First-principles data

hexagonal La2O3 (P-3m1), Cr on La's site, charge 0, spin 3/2, about Cs symmetry, nucleus: La with 7 O at 2.34 to 2.74 Å, 3.38 Å from the atom with the most spin, mean of 3 alike by PBEsol on HSE06 geometries (remark: hardly checked against measurements for such a metal; the isotropic part lacks core polarization) → A$_{iso}$(¹³⁹La) 13.3 MHz, b(¹³⁹La) (A∥ = a$_{iso}$ + 2b) 0.74 MHz